Within r²SCAN+rVV10, neutral interstitial oxygen in BaOsFeO$_{6}$ (#149) (27-atom supercell, elemental reference states) (remark: doubtful: it includes the strain energy of another functional's geometry) is found to have an energy of formation of 0.9 eV.
Within hybrid DFT (HSE06), a substitutional tin impurity at the zinc site (site 3 of 4) in Mg$_{3}$RhZn$_{8}$ (#160) (dopant: Sn, 3.12%) is found to have an electronic density of states near the Fermi level (within about 0.4 eV) of 0.204 states/eV per atom.
Within rMS-RPBEl, Sc$_{3}$Al$_{3}$SiN$_{5}$ (#8) (well-separated dopants) (remark: doubtful: it includes the strain energy of another functional's geometry) is found to have a defect–defect interaction energy (negative if attractive) of -1.493 eV.
A neutral vacancy on the selenium sublattice (next to 2 Hf and 1 Ti) in Hf$_{3}$TiSe$_{6}$Te$_{2}$ (#10) (24-atom supercell, elemental reference states) was studied in r²SCAN+D3(BJ), where its energy of formation equals 3.8 eV.